Computed values

AgAl8 (I4/mmm) was studied in PBEsol, where its N(E) within ~0.2 eV of EF equals 0.335 states/eV per atom.
A (100) slab of CeOsSi3 (I4mm) (8.3 Å film) was studied in mBEEF, where its work function φ equals 4.36 eV.
Within rev-vdW-DF2, C at the O position (CO) (site 3 of 3) in In2O7Si2 (C2/m) (1 in 28) is found to have a total spin magnetic moment of the cell of 2 Bohr magnetons and a largest single-site spin moment (m_max) of 0.750 Bohr magnetons.
A (110) slab of La4Mg3Sc (P4/mmm) (11.0 Å film) was studied in r2SCAN, where its mean nearest-neighbour (NN) spacing equals 3.312 Å, its slab thickness between the outermost nuclei equals 8.726 Å and its separation of the closest pair of atoms equals 3.165 Å.
I at the Br position (IBr) (site 1 of 2) in Br5ClRb2W (I4mm) (1 in 20) was studied in PBEsol, where its N(E) within ~0.4 eV of EF equals 0.785 states/eV per atom.
Within r²SCAN+rVV10, a (100) slab of Ge2HfNi2 (P4/nmm) (3.8 Å film) is found to have a work function φ of 4.55 eV.
Within PET-OMat-S (machine-learned potential), a neutral Mn monovacancy (VMn) (site 4 of 5) in Mn3Ti (P3m1) (36-atom cell, Mn-rich) is found to have an E_f of 2.05 eV.
Nb at the Ta position (NbTa) in AlB2-type B2Ta (P6/mmm) (1 in 8) was studied in TPSS (remark: doubtful: it includes the strain energy of another functional's geometry), where its ΔE_sub equals -0.15 eV.
A (111) slab of BFe2Rh6 (Fm-3m) (8.9 Å film) was studied in HSE06 (remark: doubtful: it includes the strain energy of another functional's geometry), where its specific surface energy equals 2.08 J/m2.
Within r²SCAN+D3(BJ)-ATM, P at the Zn position (PZn) in ilmenite O3SnZn (25% P) is found to have a total spin magnetic moment of the cell of 1 Bohr magnetons and a largest single-site spin moment (m_max) of 0.166 Bohr magnetons.
In8SSe7 (R3m) was studied in HSE06+D3, where its V/N equals 29.9 Å3/atom.
C substituting for N in YTiNO2 (I212121) (1 in 8) was studied in r2SCAN, where its ΔE_sub equals 4.30 eV.
Within r²SCAN+SOC, the (10-11) surface of BaZn2Bi2 (P-3m1) (10.8 Å film) is found to have a N(E) within ~0.2 eV of EF of 0.052 states/eV per atom.
A neutral Si monovacancy (VSi) (site 3 of 3) in O2Si (P1) (48-atom cell) was studied in PBEsol, where its computed widest gap in the density of states around EF equals 3.897 eV and its computed energy gap between occupied and unoccupied states equals 3.897 eV. Experimentally, undoped O2Si (hexagonal, P3121) has a band gap of 8.9 eV (direct).
Within PET-OMAD-S (machine-learned potential), Pd5Zn2Si (Pbam) is found to have a V/N of 13.8 Å3/atom.
A neutral Si monovacancy (VSi) (site 1 of 5) in CGe10Si5 (P1) (32-atom cell) was studied in rev-vdW-DF2, where its N(E) within ~0.4 eV of EF equals 0.121 states/eV per atom.
Within r2SCAN, a neutral Sc-on-In antisite (site 1 of 3) in YSc2In3N6 (P4mm) (48-atom cell) is found to have an average outward breathing displacement of the defect's nearest neighbours of -0.038 Å and a largest host-atom relaxation distance of 0.075 Å.
Nb at the Al position (NbAl) (site 3 of 3) in Al4CO4 (Cmc2_1) (4.17% Nb) was studied in HSE06, where its a equals 5.781 Å, its lattice parameter b equals 8.546 Å, its c-axis length equals 9.156 Å, its ⟨dNN⟩ (dopant site, 4-fold coordination) equals 2.055 Å and its ΔV/V (per-atom volumes) equals 1.419 %.
Within vdW-DF3-opt1, the (010) surface of CoSn4 (Ccce) (17.2 Å film) is found to have a work function φ of 4.41 eV.
A neutral B monovacancy (VB) in BNbSe (R-3m) (24-atom cell, from the pure elements) was studied in SevenNet-l3i5 (machine-learned potential) (remark: doubtful: it includes the strain energy of another functional's geometry), where its E_f equals 1.31 eV.
Within HSE06+D3(BJ), a 2D slab of HfS2Te2Zr (P2/m) (1 layer) (remark: doubtful: the run may have ended in a false, metastable or unconverged electronic or spin state) is found to have a work function φ of 5.03 eV.
Within PBEsol+D3(BJ), LaLuO3 (C2/m) (remark: doubtful: it includes the strain energy of another functional's geometry) is found to have a heat of formation of -3.63 eV/atom.
Ga3MnNi2 (P4/mmm) was studied in HSE06, where its N(E) within ~0.2 eV of EF equals 0.248 states/eV per atom, its electron spin polarization in an energy window around EF equals 11.39 % and its largest single-site spin moment (m_max) equals 3.795 Bohr magnetons.
Neutral interstitial Cu (Cu_i) in CuK2P (Cmcm) (32-atom cell, from the pure elements) was studied in LDA (remark: doubtful: it includes the strain energy of another functional's geometry), where its E_f equals 2.34 eV.
Within HSE06, a (100) slab of CaCuSn (P4/nmm) (4.4 Å film) (remark: doubtful: it includes the strain energy of another functional's geometry) is found to have a specific surface energy of 0.80 J/m2.
CoCuF6 (R-3) was studied in r2SCAN (remark: doubtful), where its a equals 4.945 Å and its c-axis length equals 13.10 Å.
Within r2SCAN, a (001) slab of Ag3GaMgZn (P2_1/m) (8.9 Å film) is found to have a N(E) within ~0.2 eV of EF of 0.298 states/eV per atom.
The (010) surface of MgPt2Si2 (C2/m) (3.4 Å film) was studied in r²SCAN+SOC, where its work function φ equals 4.55 eV.
Within r2SCAN, β-RuP4 (P-1) is found to have a median optical transition energy E_med of 4.331 eV.
Within optPBE-vdW, the (100) surface of Lu2Ni2In (P4/mbm) (7.2 Å film) (remark: doubtful: it includes the strain energy of another functional's geometry) is found to have a specific surface energy of 1.45 J/m2.
Cd2Pb4Se5Te (P-3m1) was studied in PBEsol, where its heat of formation equals -0.48 eV/atom.
Ga substituting for In in In2Bi2Se5 (P-3m1) (1 in 14) was studied in PBEsol+D3 (remark: doubtful: it includes the strain energy of another functional's geometry), where its ΔE_sub equals 0.26 eV.